Relaxed structures from a DFT study of B on N's site next to C on N's site in BN (P63/mmc); at the measured lattice

They can include metastable forms, forms that only their symmetry keeps from distorting, and reference structures, such as a clean host or a free molecule. Many lattices were held, and may come from another functional. Learned potentials proposed many of the starting structures, and made any amorphous part.

A supercell with the defect (85 B, 1 C and 82 N atoms, charge +3), relaxed in r2SCAN:
168
Lattice="-8.764 6.5056 -6.661 -8.764 6.5056 6.661 8.764 6.5056 -6.661" pbc="T T T"
N -0.014 11.404 -11.658
B -1.193 12.214 -11.657
N -1.226 13.637 -11.656
N -2.53 10.17 -9.168
B -1.208 9.398 -8.766
B -3.824 9.396 -8.696
B -2.514 11.662 -8.685
N -0.016 10.149 -8.586
N -1.267 12.319 -8.552
N -5.017 10.149 -8.533
B -5.028 11.6 -8.486
B -0.003 11.6 -8.521
N -3.763 12.319 -8.536
B -6.284 9.422 -8.408
B 1.25 9.422 -8.444
N 2.489 10.151 -8.375
N -6.265 12.317 -8.377
B -3.767 13.78 -8.406
B -1.264 13.779 -8.416
N -2.515 14.49 -8.39
B 3.746 9.431 -8.334
B -6.266 13.766 -8.324
N -5.017 14.488 -8.344
B -5.018 15.937 -8.321
N -6.274 16.656 -8.28
N 6.266 4.93 -4.997
N -6.242 4.972 -4.995
N -3.733 4.993 -4.993
N -1.232 5.007 -4.993
N 1.263 5.021 -4.994
N 3.742 5.051 -4.995
B -7.492 5.67 -4.996
B -4.983 5.708 -4.994
B -2.483 5.724 -4.993
B 0.008 5.74 -4.993
B 2.482 5.773 -4.994
B 4.956 5.782 -4.995
N -7.497 7.119 -4.996
N -4.984 7.151 -4.994
N -2.479 7.169 -4.993
N 0.021 7.185 -4.993
N 2.519 7.204 -4.994
N 5.031 7.184 -4.994
B -8.727 7.867 -4.995
B -6.235 7.861 -4.995
B -3.73 7.882 -4.994
B -1.23 7.9 -4.994
B 1.263 7.922 -4.994
B 3.768 7.927 -4.994
B 6.296 7.894 -4.994
N -8.728 9.309 -4.994
N -6.229 9.308 -4.994
N -3.723 9.327 -4.994
N -1.22 9.346 -4.995
N 1.283 9.36 -4.994
N 3.795 9.36 -4.994
B -9.969 10.045 -4.993
B -7.473 10.034 -4.994
B -4.975 10.039 -4.994
B -2.472 10.06 -4.995
B 0.032 10.077 -4.995
B 2.538 10.08 -4.995
N -9.96 11.495 -4.993
N -7.465 11.483 -4.993
N -4.965 11.486 -4.993
N -2.463 11.505 -4.994
N 0.042 11.521 -4.995
B -8.708 12.202 -4.993
B -6.21 12.202 -4.993
B -3.715 12.221 -4.993
B -1.211 12.237 -4.994
N -6.201 13.648 -4.993
N -8.695 13.663 -4.994
N -3.71 13.666 -4.993
N -1.207 13.681 -4.994
B -9.887 14.419 -4.994
B -7.433 14.358 -4.994
B -4.955 14.384 -4.993
B -2.461 14.398 -4.993
N -7.484 15.803 -4.996
N -4.976 15.829 -4.994
B -8.75 16.437 -4.996
B -6.222 16.545 -4.995
B -11.508 16.732 -4.034
B -11.28 13.757 -1.873
N -12.533 14.493 -1.894
N -10.027 14.495 -1.936
N -11.279 12.328 -1.76
B -13.795 13.76 -1.753
B -8.766 13.761 -1.785
N -7.522 14.488 -1.75
B -0.014 2.925 -1.659
N 1.242 3.646 -1.691
B -6.272 5.09 -1.702
B 1.24 5.09 -1.678
N -7.53 5.81 -1.744
B -7.529 7.258 -1.688
N -8.778 7.982 -1.698
B -11.28 9.436 -1.695
B -8.778 9.431 -1.674
N -12.532 10.155 -1.684
N -10.028 10.155 -1.692
B -12.533 11.599 -1.71
B -10.026 11.599 -1.719
B -7.524 11.596 -1.654
N -13.786 12.322 -1.694
N -8.774 12.324 -1.713
B -6.267 13.766 -1.668
N -15.039 14.487 -1.718
B -2.516 2.931 -1.637
N -3.768 3.65 -1.648
N -1.263 3.65 -1.64
B -3.769 5.093 -1.624
B -1.262 5.093 -1.613
N -5.022 5.817 -1.64
N -2.515 5.823 -1.572
N -0.009 5.818 -1.618
B -5.031 7.254 -1.581
N -6.275 7.981 -1.617
N 1.243 7.982 -1.582
B -6.284 9.422 -1.587
B 1.25 9.422 -1.55
N -7.523 10.151 -1.641
B -15.036 11.595 -1.632
N -6.266 12.317 -1.615
B -3.767 13.78 -1.588
B -1.264 13.779 -1.579
N -5.017 14.488 -1.649
N -2.515 14.49 -1.603
B -2.516 7.251 -1.461
B -0.002 7.256 -1.547
N -5.017 10.149 -1.462
B -5.028 11.601 -1.508
B -0.003 11.599 -1.475
N -3.764 12.319 -1.459
N -3.769 7.987 -1.44
N -1.263 7.99 -1.397
N -0.016 10.149 -1.41
N -1.266 12.319 -1.445
B -3.825 9.396 -1.3
B -2.514 11.662 -1.311
B -1.209 9.398 -1.23
N -2.53 10.171 -0.828
B -2.747 10.228 0.698
N -2.462 2.823 1.668
B -3.709 3.568 1.667
N -6.212 5.017 1.666
N -3.691 5.02 1.667
B -7.467 5.738 1.666
B -4.955 5.727 1.666
B -2.428 5.73 1.667
N -7.459 7.186 1.665
N -4.942 7.177 1.664
N -2.395 7.211 1.666
B -8.722 7.903 1.667
B -6.208 7.903 1.665
B -3.686 7.863 1.664
N -11.236 9.337 1.668
N -8.733 9.349 1.667
N -6.227 9.36 1.665
C -3.615 9.399 1.663
B -12.488 10.055 1.668
B -9.99 10.068 1.668
B -7.497 10.081 1.667
B -5.031 10.119 1.665
B -7.529 7.258 5.014
N -8.778 7.982 5.025
N -7.53 5.81 5.07
